With r2SCAN+U, we obtain for Fe2(AsO4)(PO4) (P1) a magnetization M of 0.00 Bohr magnetons per atom.
Calculations on HoAu3 (P6_3/mmc) with r²SCAN yield a bulk modulus B of 115 GPa.